DFT-PBEsol predicts that Bi2Ag2Ba2SeS5 (Pm, monoclinic) has a compression modulus of 45 GPa. DFT-HSE06 gives CsZn4Bi3 (P4/mmm) a compression modulus of 23 GPa. DFT-PBEsol predicts that AlGa2CuLa (Imm2, orthorhombic) has a compression modulus of 90 GPa. DFT-PBEsol gives ZnMgLi2N2 (R3m, rhombohedral) a compression modulus of 112 GPa. DFT-PBEsol predicts that Ag2PdLiZr8 (I4/mmm, tetragonal) has a compression modulus of 107 GPa. PET-OMat-S (machine-learned potential) gives In2S2Te (Cc, monoclinic) a compression modulus of 12 GPa. DFT-HSE06 gives Ag2Cu3Sr (Imm2, orthorhombic) a compression modulus of 56 GPa. AM05 gives InBiS2 (R-3m) a compression modulus of 44 GPa. DFT (LDA) gives ScPtBi (F-43m) a compression modulus of 118 GPa. rigid-ion Morse (force field) gives MgBaO2 (Pnma, orthorhombic) a compression modulus of 80 GPa. DFT-PBEsol predicts that Ba4Y3LuO10 (Cm) has a compression modulus of 91 GPa. SevenNet-0 (machine-learned potential) gives CdBaCO3F2 (P6_3/m, hexagonal) a compression modulus of 47 GPa. DFT-HSE06 gives Sr4BiMoH4 (Cmmm) a compression modulus of 32 GPa. DFT-PBEsol predicts that AlPtSr (P-62m, hexagonal) has a compression modulus of 80 GPa. DFT-PBEsol gives Mg3AsCl3 (Pm-3m, cubic) a compression modulus of 53 GPa. PET-OMAD-S (machine-learned potential) gives PtRuP (F-43m, cubic) a compression modulus of 245 GPa. PET-MAD-S 1.6 (machine-learned potential) predicts that Mg2La2Li2Si3Ge (C2) has a compression modulus of 60 GPa. DFT-PBEsol gives Mo5Ta3 (C2, monoclinic) a compression modulus of 255 GPa. DFT-PBEsol predicts that TiNbGaC (P63mc) has a compression modulus of 174 GPa. PET-OMAD-S (machine-learned potential) gives Li4HgP2 (R-3m) a compression modulus of 34 GPa. MACE-MPA-0 (machine-learned potential) predicts that TiPdNiIn (F-43m) has a compression modulus of 131 GPa. MACE-MPA-0 (machine-learned potential) gives AlAuZr4N2 (P-6m2, hexagonal) a compression modulus of 139 GPa. DFT-PBEsol gives Cd4BeSe3Te2 (Imm2, orthorhombic) a compression modulus of 51 GPa. DFT-PBEsol gives GaRuSc (Imma, orthorhombic) a compression modulus of 151 GPa. SevenNet-l3i5 (machine-learned potential) predicts that RhScSi (P-62m, hexagonal) has a compression modulus of 155 GPa. PET-MAD-S 1.6 (machine-learned potential) gives Al3V2 (P4/m, tetragonal) a compression modulus of 127 GPa. rVV10 gives IrCrSe (Cmcm, orthorhombic) a compression modulus of 66 GPa. DFT-PBEsol predicts that VWNbRu (F-43m) has a compression modulus of 261 GPa. MACE-MPA-0 (machine-learned potential) predicts that W7Ge (Pm-3, cubic) has a compression modulus of 322 GPa. EAM (force field) predicts that Pd7Co (Fm-3m, cubic) has a compression modulus of 202 GPa. DFT-PBEsol predicts that SrGaB2S3O3 (P1) has a compression modulus of 71 GPa. PET-OMAD-S (machine-learned potential) predicts that BiAg3S4 (I-42m, tetragonal) has a compression modulus of 60 GPa.